hybrid organosilica glass (SiCOH) with CH₂ substituted for one in four bridging oxygens (simulation cell Si₃₂C₁₆O₄₈H₃₂), one HF molecule by transition-state theory on PBE0-D3(BJ) on r²SCAN+rVV10 geometries (remark: not checked against measurements; the glass is a bond-switching model; may hold only below about 10^2 Pa; uncertain by an order of magnitude or more; a real film may be far more permeable) -> lg P at 25 °C (permeability P in mol/(m·s·Pa), dilute permeant, median over 5 cells) -14.4
AlMe2(OiPr) adsorbed on fluorinated monoclinic ZrO2(-111), with 18.0 F per nm², adsorbed without dissociation, 0.75/nm² by r²SCAN+rVV10 (remark: not checked against measurements; counts from the monomer, though the vapour can be largely dimers; the surface is metastable, as it has a lower form; a bond of the surface opens) -> adsorbate binding energy E_b (more negative = stronger binding) -2.13 eV
bare (0001) face of ruthenium, tetrakis(dimethylamido)titanium adsorbed on a full inhibitor layer of aniline (bound by aniline → C6H6N* + ½ H2; 1.9 per nm²), less one molecule per cell,, A = 1.57 nm², P = 10 Pa by transition-state theory on r²SCAN+rVV10 (remark: not checked against measurements; with estimated vibrations) -> log10 of the equilibrium fractional coverage of the molecular (non-dissociated) precursor state at 250 °C, ignoring its reactions 0.0
SiCl₄ adsorbed on H-terminated Si(100)-(2×1) with one H per dimer atom, adsorbed without dissociation, 0.85/nm² by ωB97M-V//r²SCAN+rVV10 (remark: not checked against measurements) -> adsorbate binding energy E_b (more negative = stronger binding) -0.40 eV
*MoCl₄ → *MoCl₃ + *Cl on CH₃*-precovered Mo(110), 7.1 CH₃* nm⁻², slab cell with a surface area of 1.12 nm² by harmonic transition-state theory on RPBE//rev-vdW-DF2 (remark: may be too fast, as any rise to the separated fragments isn't counted) -> log10 of the reactive uptake coefficient at 300 °C, excluding site blocking by the layer -18.9
non-crystalline In–Ga–Zn oxide with [In]:[Ga]:[Zn] = 4:1:1, O atom (bonded to 2 In, 1 Ga and 1 Zn at 2.06 to 2.18 Å), quenched, defect-free, sample ID 4 by HSE06 on r²SCAN geometries (remark: such values missed their lab check; a learned potential made the glass) -> ¹⁷O QCC (C_Q) -1.31 MHz
α-cristobalite SiO2(101) with 4.9 single silanols per nm², etch step (*O)3TiF + HCl(g) → (*O)2TiClF···*OH (HCl adding across the Ti-O back bond; Ti in place of the reacting Si atom), 1.63 nm² cell by transition-state theory on RPBE//r²SCAN+rVV10 (remark: r2SCAN+rVV10 missed its lab check on barriers) -> log10 reaction rate (s⁻¹ per free site, from gas, 1 Torr, 25 °C) -7.1, log10 reaction rate (s⁻¹ per free site, from gas, 1 Torr, 250 °C) -2.9, log10 reaction rate (s⁻¹ per free site, from gas, 1 Torr, 600 °C) -0.6, log base 10 of the per-second reaction rate constant of the adsorbed species at 25 °C 1.0
monoclinic gallia, H interstitial adjacent to a native O interstitial, charge +1, at a 3-fold site of O, C1 symmetry, local vibrational mode: the highest of 4, mainly a stretch of O-H by HSE06 at r²SCAN's lattice (remark: rough, as the stretch pulls hard on its neighbours) -> harmonic frequency calculated in the 80-atom host supercell with one k-point 2939 cm⁻¹
borophosphosilicate glass with a 3:2:14 molar ratio of boron to phosphorus to silicon (model composition Si₂₈B₆P₄O₇₅), one Cl2 molecule by transition-state theory on r²SCAN+rVV10 (remark: not checked against measurements; the glass is a bond-switching model; uncertain by an order of magnitude or more; a real film may be far more permeable; in some cells a lower path may be missing) -> lg P at 200 °C (permeability P in mol/(m·s·Pa), dilute permeant, median over 5 cells) -31.8, lg P at 400 °C (permeability P in mol/(m·s·Pa), dilute permeant, median over 5 cells) -27.1, lg P at 900 °C (permeability P in mol/(m·s·Pa), dilute permeant, median over 5 cells) -22.2
CH₃OH adsorbed on Al-terminated γ-TiAl(110) by rev-vdW-DF2 -> ΔZPVE on adsorption 0.04 eV, net charge of the adsorbed species by Bader analysis -0.13 e, work function shift on adsorption at 1 adsorbate per 1.37 nm² -0.57 eV, highest unscaled harmonic adsorbate frequency ω_max 3367 cm⁻¹
a 4-atom Co cluster on monolayer 1T-HfS2, lowest form found, unreacted with the surface by HSE06+D3(BJ)//r²SCAN+rVV10 (remark: the same calculation in r2SCAN+rVV10 missed its lab check; rests on an intact structure that is metastable against reacting with the surface; the program warned about an electronic state) -> fragmentation energy into adsorbed clusters of 2 and 2 atoms 0.23 eV
non-crystalline In–Ga–Zn oxide with [In]:[Ga]:[Zn] = 1:1:4, O atom (neighbours Ga at 1.88 Å (which has 5 O), Zn at 1.93 Å (4 O), In at 2.06 Å (5 O)), quenched, defect-free, sample ID 1 by r²SCAN ΔSCF (remark: not checked against measurements; a learned potential made the glass) -> O 1s chemical shift in binding energy, referenced to the average of all O sites in the defect-free film -0.27 eV
W in place of one Ti atom 5.1 Å below the Si/Ti-terminated Ti5Si3(0001) surface by rev-vdW-DF2 (remark: this method missed its lab check on pure metals) -> substitution energy of W for Ti relative to bulk W and bulk Ti 1.02 eV
aqueous oxidation of the Si-Si bond of SiH(OH)-SiH2 in the ring SiH(OH)(SiH2)4 (a cluster model of amorphous silicon) by peracetic acid, microsolvated by 3 additional H2O, c(etchant) = 1 mol/L, oxidation in multiple steps by PBE0-D3(BJ)/SMD//B3LYP-D4 (remark: this method missed its lab check) -> Gibbs energy of activation at 25 °C taken as the largest increase from the reactants or any preceding minimum 75.9 kJ mol⁻¹, log10 of the pseudo-first-order Eyring rate constant per bond in s⁻¹ at 25 °C and 1 mol/L etchant -0.5
SiF₄/θ-TaN(0001) with a full monolayer of NH on the next-layer N positions, adsorbed without dissociation, 1.12/nm² by r²SCAN+rVV10 (remark: an idealized termination) -> surface deformation energy 0.01 eV, molecular deformation energy on adsorption 0.00 eV, interaction energy of the deformed adsorbate and surface -0.28 eV, dispersion component of the adsorption energy from the nonlocal correlation functional -0.20 eV, ΔZPVE upon adsorption 0.01 eV, highest harmonic ν̃ of the adsorbate 1021 cm⁻¹
CH₃CH(CH₃)NC(CH₃)NC(CH₃)CH₃(ads) on NiAl(110) with Al/Ni termination by optB88-vdW//rev-vdW-DF2 (remark: the same calculation in rev-vdW-DF2 missed its lab check) -> adsorption energy ΔE_ads (exothermic negative) -1.74 eV, energy of formation from CH₄(g), NH₃(g) and H₂(g) 6.04 eV
monoclinic hafnium dioxide (P2₁/c), substitutional In on the Hf site adjacent to the O vacancy, charge 0, spin 1/2, on the O site with 3 Hf at a mean 2.08 Å, about C1 symmetry, nucleus: In with 5 O at 2.12 to 2.32 Å, part of the defect and with the most spin by PBEsol on HSE06 geometries (remark: this charge is never the stable one) -> quadrupolar coupling constant C_Q of ¹¹⁵In -140 MHz, Voronoi atomic spin population ρ 0.302 electrons
the fourth intermediate in the aqueous cleavage of the Si-O bond of SiF3-OB(OH)3⁻ (a cluster model of borosilicate glass) by water (helped by H3PO4), 3 further explicit waters, etchant at 1 mol/L, associative path; at this point: adduct by B3LYP-D4/C-PCM -> Si-O bond distance (bond to the leaving group) 1.857 angstrom
gaseous [BCl2Br]2 by PBE0-D3(BJ) -> B-Cl bond distance, center to ligand 1.733 angstrom, B-Br bond distance, center to ligand 1.902 angstrom, IAO atomic charge at the B center 0.07 e, Bader charge of the central B atom 1.94 e, internuclear distance between the central atoms 3.959 angstrom
W(110) (clean surface), ordered monolayer of the phosphonic acid C11H25O4P (R-PO(OH)2 → RPO3H* + ½ H2, R = 11-hydroxyundecyl) by rev-vdW-DF2 (remark: this kind of calculation missed its lab check) -> most favourable monolayer density in terms of energy per molecule (of 3.54, 4.04 and 4.72) 4.72 molecules/nm²
amorphous indium-gallium oxide (1:5 In:Ga), O atom (neighbours Ga at 1.89 Å (which has 3 O), Ga at 2.03 Å (5 O), In at 2.29 Å (6 O); 2.49 Å from the defect) at an O vacancy (charge +1; the missing O was bonded to 3 Ga; nearest metals Ga at 1.6 Å, Ga at 1.8 Å, Ga at 2.1 Å, Ga at 3.2 Å and Ga at 3.9 Å) by HSE06 on r²SCAN geometries (remark: a learned potential made the glass; this form is never the stable one in HSE06) -> s-projected atomic spin population (PAW sphere) 0.006 electrons, atomic p spin population (PAW sphere) 0.070 electrons
isolated neutral Ar–Ta diatomic system, lowest electronic state found, unrestricted calculation by scalar-relativistic r²SCAN -> net number of unpaired electrons at 3.5 Å 3
polar orthorhombic (Pca21) Hf₀.₅Zr₀.₅O₂ with Sc on 12.5% of the cation sites and compensating vacancies on 3.12% of the O sites, cell relaxed to zero stress, single Hf₁₄Zr₁₄Sc₄O₆₂ SQS, all units switched together through Pbcm, oxygen penetrating the cation planes by HSE06 on r²SCAN+rVV10 geometries (remark: not checked against measurements) -> barrier height for polarization switching 203.1 meV per formula unit
anatase (titania), substitutional Cu on the Ti site, charge 0, spin 3/2, about C2v symmetry, nucleus: Ti with 6 O at 1.81 to 2.10 Å, 3.15 Å from the atom with the most spin, mean of 2 alike by DD-PBE0 on HSE06 geometries (remark: not checked against measurements; a lower, rearranged state exists) -> C_Q(⁴⁷Ti) 18.0 MHz
formation of CoH(CH₃)(CO)₂(NO) from Co(CO)₂(NO) and CH₄ by gas-phase oxidative addition by transition-state theory with Eckart tunneling on r²SCAN-D4//ωB97X-D3(BJ) (remark: the same calculation in ωB97M-V missed its lab check on rates; spin-contaminated; may be far slower at low pressure) -> base-10 logarithm of the limiting high-pressure rate constant k_∞ in cm³ molecule⁻¹ s⁻¹ at 100 °C -25.3, base-10 logarithm of the limiting high-pressure rate constant k_∞ in cm³ molecule⁻¹ s⁻¹ at 200 °C -22.7, base-10 logarithm of the limiting high-pressure rate constant k_∞ in cm³ molecule⁻¹ s⁻¹ at 300 °C -21.0, base-10 logarithm of the limiting high-pressure rate constant k_∞ in cm³ molecule⁻¹ s⁻¹ at 400 °C -19.8
reaction chain-C6* → CCCC* + C2* on Al-terminated θ-CuAl2(001), chain-C6: a chain of bare carbon atoms by harmonic transition-state theory on r²SCAN+rVV10//rev-vdW-DF2 (remark: the same calculation in rev-vdW-DF2 missed its lab check on barriers; the surface itself rearranges) -> log10 of the forward rate coefficient in s⁻¹ at 200 °C -2.4, log10 of the forward rate coefficient in s⁻¹ at 300 °C 0.3, log10 of the forward rate coefficient in s⁻¹ at 400 °C 2.1, log10 of the reverse rate coefficient in s⁻¹ per surface site at 300 °C, for unit coverages of the reacting species 3.1
gas-phase reaction Al(CH3CH(CH2)CH3)2(dmap) → AlH(CH3CH(CH2)CH3)(dmap) + CH3C(CH2)CH3, dmap: 1-dimethylamino-2-propoxide by transition-state theory on r²SCAN-D4//PBE0-D3(BJ) with Lindemann falloff (remark: the same calculation in ωB97M-V missed its lab check on main-group rates) -> log10 of the rate coefficient in s⁻¹ at 300 °C with N₂ as bath gas at 100 Pa -1.4
electron-induced dipolar dissociation (DD) of an isolated Se(SiH₃) molecule into [SiH₃]⁺ and Se⁻ by B2GP-PLYP-D3(BJ)//ωB97X-D3(BJ) (remark: not checked against measurements) -> thermodynamic threshold (T = 0 K) 9.21 eV
EI fragmentation ZrCl(OH)₃ + e⁻ → [OH]⁺ + ZrCl(OH)₂ + 2e⁻ (gas phase) by CCSD(T)//ωB97X-D3(BJ) (remark: not checked against measurements) -> thermodynamic threshold (T = 0 K) 18.35 eV
gaseous Ge(O)Me2, name: dimethyloxogermanium by CCSD(T)//ωB97X-D3(BJ) (remark: not checked against measurements) -> vertical ionization potential 9.32 eV, AIE 9.00 eV, adiabatic EA 0.63 eV, vertical detachment energy (VDE) of the anion 1.46 eV
molybdenum disilicide (MoSi₂) (I4/mmm), nitrogen displaced off-center from the silicon lattice site by r²SCAN + defect scattering theory (remark: not checked against measurements; only the initial slope, as a whole at.% may add far less; may not be converged with the cell's size) -> direction-averaged residual resistivity per atomic percent in the dilute limit 24.6 μΩ cm per at.%, a-axis residual resistivity per atomic percent in the dilute limit 28.1 μΩ cm per at.%, out-of-plane (c-axis) residual resistivity per at.%, dilute limit 17.5 μΩ cm per at.%
Li₄Sr₃Sb₄ (Immm), relaxed using the r2SCAN functional, a the shortest axis and c the longest by HSE06 (remark: without dispersion, so weakly bound layers or chains may lie too far apart; its Fermi surface is small, so slight doping could change this greatly) -> Fermi velocity averaged over the Fermi surface 3.32 ×10⁵ m/s